Computed values

formula	space group	method	remark	excess enthalpy over a mechanical mixture of Pnma HfO2 and Pnma ZrO2 [meV/atom]
ZrHfO4	Pmn2_1	LDA	doubtful: it includes the strain energy of another functional's geometry	1.722